* monoclinic InAt₃ (C2/m): rVV10 heat of formation -0.51 eV/atom